DFT results

We ran r²SCAN on the 6-MnP4(001) surface (top layer P, then P and Mn, from the bulk band edges) and found that its VBM depth below vacuum is 5.4 eV. We ran r²SCAN+U on the orthorhombic FeNdO3(001) surface (top layer 2 O, then O) (remark: 4f moments left out) and found that its atom-projected moment m of the Fe atoms closest to the surface is 3.78 Bohr magnetons. We ran r²SCAN+rVV10 on the CdSb2(100) surface (I4122) (top layer a half-occupied layer of Cd, then Sb) and found that its surface energy per unit area is 0.6 J/m^2. When Eu on Zn's site in Mg2ZnS3 (Cc) (in the growth that favours it most) is calculated with r²SCAN with HSE06 band edges, the formation energy (EF = Eg/2) is 1.44 eV.